Computed values

compound & system & method & remark & result \\
\hline
polar o-phase (Pca21) HfO$_{2}$ (101) film with 4 layers of metal ions and vacuum on both sides & polar axis c, with 1 × (OH⁻ added on the positive face and H⁺ added on the negative face) per 36 Å² cell & PBEsol on r²SCAN+rVV10 geometries & not checked against measurements & surface energy per unit area (mean of both faces, relative to the crystal and free H2O at 0 K) 1.22 J/m^2; ΔE vs. bulk m-phase (P21/c) and free H$_{2}$O at 0 K 753.5 meV per cation; ΔE$_{bulk}$ of the parent phase relative to the m-phase (P21/c) 60.0 meV per cation; E$_{ads}$ per charge pair put on the faces of the bare film by taking up H$_{2}$O (negative if favourable) -2.665 eV \\
polar o-phase (Pca21) Hf$_{0.5}$Zr$_{0.5}$O$_{2}$ (101) film with 6 layers of metal ions and vacuum on both sides & polar axis c, Hf and Zr in alternate planes, with 1 × (OH⁻ added on the positive face and H⁺ added on the negative face) per 37 Å² cell & HSE06 on r²SCAN+rVV10 geometries & not checked against measurements & surface energy per unit area (mean of both faces, relative to the crystal and free H2O at 0 K) 1.20 J/m^2; ΔE vs. bulk m-phase (P21/c) and free H$_{2}$O at 0 K 524.0 meV per cation; ΔE$_{bulk}$ of the parent phase relative to the m-phase (P21/c) 66.5 meV per cation; E$_{ads}$ per charge pair put on the faces of the bare film by taking up H$_{2}$O (negative if favourable) -2.330 eV \\
polar o-phase (Pca21) ZrO$_{2}$ (100) film with 7 layers of metal ions and vacuum on both sides & polar axis c, bare & r²SCAN on r²SCAN+rVV10 geometries & not checked against measurements & surface energy per unit area (mean of both faces) 1.51 J/m^2; E − E(bulk monoclinic P21/c) 396.1 meV per cation; ΔE$_{bulk}$ of the parent phase relative to the m-phase (P21/c) 50.0 meV per cation; magnitude of the vacuum-level offset between the two faces 0.01 eV \\